Q: What does HSE06 give for an O vacancy near the interface of a SiO$_2$ layer on top of Si$_3$N$_4$ (2-coordinated site (all Si) in amorphous Si$_3$N$_4$, 0.2 Å away from interface 1) (remark: one site in one model; shallow levels aren't counted; the carrier is trapped on other atoms nearby)?
A: The stable charge state at the a-Si$_3$N$_4$ VBM is 0.00 e and the defect charge state with the Fermi level at the conduction band edge of amorphous Si$_3$N$_4$ is -1 e.